formula & space group & system & theory & remark & result & lab value \\
\hline
Fe3Sn & - & (10-10) film, about 9 Å thick, with Ge for the outermost Sn & HSE06 hybrid DFT & - & work function 4.53 eV & - \\
Cu3Ag7 & Amm2 & (010) surface plane, 7.9 Å film & HSE06 hybrid DFT & - & work function 4.03 eV & - \\
SnO & Pca21 & sheet, 2 layers & rev-vdW-DF2 & - & electron affinity 3.12 eV & SnO (P4/nmm): electron affinity = 3.8 eV (printed film about 4 nm thick, UPS) \\
V2WO6 & P42/mnm & Cl-on-O substitution (Cl_O) (site 1 of 2), 1 in 24 & r2SCAN+rVV10 & - & substitution energy 3.24 eV & - \\
Nb2W3Mo4 & P-3m1 & (10-10) surface, 7.7 Å film & HSE06 hybrid DFT & doubtful: it includes the strain energy of another functional's geometry & surface energy 3.56 J/m2 & - \\
monoclinic wolframite-type CuWO4 & P2/c & (010) surface, 5.5 Å film & r2SCAN meta-GGA & not the ground state & electron affinity 6.47 eV & - \\
In8AuPd6 & R-3 & neutral Pd vacancy defect (VPd), 30-atom cell, from the pure elements & WC & doubtful: it includes the strain energy of another functional's geometry & formation energy 1.33 eV & - \\
InAl3PAs3 & R3m & (11-20) surface, 4.1 Å film & HISS & doubtful: it includes the strain energy of another functional's geometry & surface energy 0.68 J/m2 & - \\
VNb2HfN4 & P3m1 & neutral Nb vacancy defect (Va_Nb) (site 1 of 2), 32-atom cell & TM & - & density of states within about 0.4 eV of the Fermi level 0.374 states/eV per atom & - \\
Nb4Ta3N7 & Amm2 & O-on-N substitution (ON) (site 1 of 7), 7.14% O & MVS & - & density of states within about 0.4 eV of the Fermi level 0.142 states/eV per atom & - \\
NiCoLaAs2 & Cmme & - & r2SCAN meta-GGA & - & density of states within about 0.4 eV of the Fermi level 0.569 states/eV per atom & - \\
Mg6Ba6AsP5H6 & P31m & - & r2SCAN meta-GGA & - & formation energy -0.97 eV/atom & - \\
CdAgLaP2 & P3m1 & Ni-on-Ag substitution (NiAg), 1 in 9 & MACE-MPA-0 (machine-learned potential) & - & substitution energy -0.09 eV & - \\
ordered Hf0.5Ti0.5IrCoZn & P-4m2 & - & HSE06 hybrid DFT & - & density of states within about 0.4 eV of the Fermi level 0.134 states/eV per atom & - \\
InWTi2 & P4/mmm & neutral W vacancy defect (VW), 32-atom cell & r2SCAN+SOC & - & density of states within about 0.4 eV of the Fermi level 0.669 states/eV per atom & - \\
ordered AlAs0.25Sb0.75 & I-42m & neutral Al vacancy defect (VAl) (site 2 of 2), 32-atom cell, from the pure elements & DFT (PBEsol) & - & formation energy 2.65 eV & - \\